Calculations on a (110) slab of CeFe2Al10 (space group Cmcm, no. 63) (terminated by 3 Al over 2 Al) with r2SCAN yield an E_vac − EF of 3.94 eV.
Calculations on a La_Sr center in melilite-type Sr2MgGe2O7 (in the growth that favours it most) with r2SCAN with HSE06 band edges yield a formation energy with the Fermi level at midgap of -0.75 eV.
With r2SCAN with HSE06 band edges, we obtain for a H_i center in ordered Ge0.5Si0.5S2 (space group I-4, no. 82) (remark: further charges may be stable) a (1-/1+) defect level above the top of the valence band of 2.40 eV and a (1-/1+) defect level below the bottom of the conduction band of 1.17 eV.
With HSE06, we obtain for C on Si's site next to interstitial C in diamond cubic Si (space group Fd-3m) (remark: shallow levels aren't counted) a most positive stable charge state of 0 e and a lowest stable charge state q_min of -1 e.
With r2SCAN, we obtain for a dilute Sn solute in L12 Cu3Al (space group Pm-3m) (remark: it replaces Al) a heat of solution ΔH_sol at the solubility limit of 0.61 eV and a volume change of 7.8 Å³ per solute atom.
With r2SCAN, we obtain for a (101) slab of Sc2Zr3C4 (space group C2/m, no. 12) (terminated by Sc2Zr3C4 over Sc2Zr3C4) a directionally averaged tensile surface stress of 2.2 N/m.
With HSE06, we obtain for a random alloy of Sc1.5In0.5Si2O7 (space group C2/m) a calculated VBM–CBM gap of 5.98 eV.
Calculations on Sm on K's site in K3(SeO4)F (space group I4/mcm) (site 8h at 0.19 0.69 0) with HSE06 (remark: further charges may be stable; 4f levels left out) yield a (0/2+) defect level above the top of the valence band of 4.06 eV and a (0/2+) defect level below the bottom of the conduction band of 2.15 eV.
Calculations on the V_Ga-N_O complex in InGaZnO4 (space group P2/m, no. 10) (an ordered alloy) with HSE06 (remark: the host may rearrange around N_O–v_Ga(0); the host may rearrange around v_Ga(0); v_Ga can rearrange into a lower defect) yield an association energy for neutral defects (> 0 is attractive) of 3.36 eV.
With HSE06, we obtain for a (100) slab of ReO3-type ScF3 (terminated by a half-occupied layer of F over ScF2, from the bulk band edges) an ionization potential (IP) of 12.19 eV.
With HSE06, we obtain for a F_Se center in CaMgSe2 (space group R-3m, no. 166) (remark: further charges may be stable) a (1-/1+) defect level above the top of the valence band of 3.07 eV and a (1-/1+) defect level below the bottom of the conduction band of 0.29 eV.
Calculations on interstitial H in MgNb2O6 (space group Pbcn) with HSE06 yield a ZPL energy for hole capture by the 0 charge state of 4.11 eV, a relaxation energy E_rel (hole capture, initial charge 0) of 1.03 eV, a mean phonon energy of the q → q + 1 hole-capture transition with q = 0 of 88 meV, a lower limit of the Huang-Rhys parameter for hole capture at q = 0 of 11.7, a classical barrier ΔEb for non-radiative hole capture in the 0 charge state of 2.30 eV and a peak emission energy Eem for hole capture at charge 0 (if radiative) of 3.08 eV.
With r2SCAN+rVV10, we obtain for Ba2PtSi (space group R3m, no. 160) a formation energy from the elements of -0.73 eV atom⁻¹.
With r2SCAN, we obtain for a (010) slab of Li5TaO5 (space group C2/m, no. 12) (terminated by Li5TaO5 over Li5TaO5) a surface relaxation Δz of the outer Ta atoms (relative to the slab center, outward positive) of -0.15 Å.
With r2SCAN with HSE06 band edges, we obtain for a B_Si center in stillwellite-type LaSiBO5 (space group P31, no. 144) a (0/1+) defect level above the top of the valence band of 0.97 eV, a (0/1+) defect level below the bottom of the conduction band of 6.21 eV, a (1-/0) defect level above the top of the valence band of 1.53 eV and a (1-/0) defect level below the bottom of the conduction band of 5.65 eV.
With r2SCAN with HSE06 band edges, we obtain for antisite Li on the Rb sublattice in Li2O4Rb2Si (space group #2) (2i site at (0.29, 0.73, 0.02)) a number of unpaired electrons (q = +1) of 1, a number of unpaired electrons (q = 0) of 0.00 and a number of unpaired electrons (q = -1) of 1.
Calculations on a (33-1) slab of Mg2CdO3 (space group Cc, no. 9) (terminated by O over Mg2CdO, from the bulk band edges) with r2SCAN yield an electron affinity of 3.74 eV.
Calculations on a C_P center in BaP4Te2 (space group Pnma, no. 62) (site 8d at 0.07 0.01 0.46, in the growth that favours it most) with r2SCAN+rVV10 with HSE06 band edges yield a formation energy with the Fermi level at midgap of 1.69 eV.
Calculations on a N_Se center in gamma-InSe (site 3a at 0 0 0.28) with HSE06 yield a spectral width of the emission at T = 300 K (e⁻ capture, initial q = 0) of 0.24 eV.
With r2SCAN+rVV10 with HSE06 band edges, we obtain for a Zn_W center in 2H-WSe2 (remark: further charges may be stable) a number of unpaired electrons (q = +1) of 1.
Calculations on a N_Se center in CsTmZnSe3 (space group Cmcm, no. 63) (site 4c at 0 0.95 0.25, in the growth that favours it most) with r2SCAN+rVV10 with HSE06 band edges (remark: further charges may be stable) yield a ΔEf(q = +2) with the Fermi energy at the VBM of 3.14 eV, a ΔEf(q = +1) with the Fermi energy at the VBM of 3.11 eV, a ΔEf(q = 0) with the Fermi energy at the VBM of 2.31 eV and a ΔEf(q = -1) with the Fermi energy at the VBM of 2.73 eV.
Calculations on Cu hopping between interstitial positions in rhombohedral LiTaO3 (q=+2, unpaired electrons: 1) with RPA+ on r2SCAN's orbitals (remark: this method missed its lab check) yield an E_mig (within the (0 0 1) plane) of 1.23 eV.
With r2SCAN, we obtain for a (100) slab of Y2NiRu (space group P4/mmm, no. 123) (terminated by 2 Y over NiRu) an E_vac − EF of 3.22 eV.
Calculations on the (010) surface of HgZnSe2 (space group Pna21) (ending in Se over HgZn, from the bulk band edges) with HSE06 yield an ionization potential (IP) of 5.93 eV.
Calculations on an O_i center in Te2SeO7 (space group Pmn21, no. 31) with r2SCAN+rVV10 with HSE06 band edges (remark: further charges may be stable) yield a (2-/0) defect level above the top of the valence band of 1.63 eV and a (2-/0) defect level below the bottom of the conduction band of 2.92 eV.
Calculations on δ-Sb2Te with r2SCAN+rVV10 yield a calculated band gap with SOC of 0.00 eV.
Calculations on an O_i center in BiScO3 (space group R3c, no. 161) with HSE06 yield a (2-/0) defect level above the top of the valence band of 1.72 eV and a (2-/0) defect level below the bottom of the conduction band of 2.57 eV.
With r2SCAN with HSE06 band edges, we obtain for an I_Se center in ternary skutterudite Rh2Ge3Se3 (site 18f at 0.02 0.19 0.33) a (0/1+) defect level above the top of the valence band of 0.93 eV and a (0/1+) defect level below the bottom of the conduction band of 0.04 eV.
With r2SCAN+rVV10 with HSE06 band edges, we obtain for F on Se's site in YMgAlSe4 (space group Imma) (site 8h at 0 0.01 0.75) a (0/1+) defect level above the top of the valence band of 1.37 eV and a (0/1+) defect level below the bottom of the conduction band of 0.02 eV.
Calculations on a vacancy of O next to a vacancy of O in HfO2 (space group Pca21) with r2SCAN yield an association energy for V_O^•• + V_O^•• -> (V_O-V_O)^•••• (> 0 is attractive) of -0.19 eV, an association energy for V_O^• + V_O^• -> (V_O-V_O)^•• (> 0 is attractive) of -0.08 eV, an association energy for V_O^× + V_O^• -> (V_O-V_O)^• (> 0 is attractive) of 0.12 eV, an association energy for V_O^× + V_O^× -> (V_O-V_O)^× (> 0 is attractive) of 0.07 eV, an association energy for V_O′ + V_O′ -> (V_O-V_O)′′ (> 0 is attractive) of 0.29 eV and an association energy for V_O′′ + V_O′′ -> (V_O-V_O)′′′′ (> 0 is attractive) of 0.53 eV.
Calculations on a (100) slab of KClO3 (space group Pnma, no. 62) (terminated by 2 O over K, from the bulk band edges) with r2SCAN yield an electron affinity of 0.71 eV.
Calculations on As migration by the interstitial mechanism in ZnO (wurtzite, charge +3) with RPA+ on HSE06's orbitals (remark: In r2SCAN a form with the displaced host atom further from the guest, or the host further rearranged, lies up to 0.4 eV below the lowest compact form; this method missed its lab check) yield an E_mig (within the (0 0 1) plane) of 1.01 eV.